First-principles data

Compound & Symmetry & Functional & Peak power factor with electrons [μW/(cm K²)] \\
\hline
CdMg2S4Zn & I-42m, #121 & a model fitted to full electron-phonon transport (PBEsol, on bands fitted to HSE06's) & 3.4 \\
ZnAlAsS & R3m & a model fitted to full electron-phonon transport (PBEsol, on bands fitted to HSE06's) & 6.1 \\
CdLiSe3Tl & Cm, #8 & a model fitted to full electron-phonon transport (PBEsol, on bands fitted to HSE06's, with spin-orbit coupling) & 6.2 \\
CdCu2S2SiTe2 & C2, #5 & a model fitted to full electron-phonon transport (PBEsol, on bands fitted to HSE06's, with spin-orbit coupling) & 9.7 \\
Ag2HgS3SeSi & Cm, #8 & a model fitted to full electron-phonon transport (PBEsol, on bands fitted to HSE06's, with spin-orbit coupling) & 5.4 \\